r2SCAN on r2SCAN+rVV10 geometries run on a free-standing (101) film of 6 cation layers cut from tetragonal (P42/nmc) HfO2, indexed on a 3.6 × 3.6 × 5.2 Å cell, bare, doped with 2 Sc for Hf and 1 O vacancy per 45 Å² cell, dopants in the second cation layer (remark: not checked against measurements; the doped film is only metastable) finished: solution energy (taking up bixbyite Sc2O3 and giving off monoclinic HfO2) = -0.186 eV per Sc, change on doping in the vacuum-level step (face near the dopants minus far face) = -0.92 eV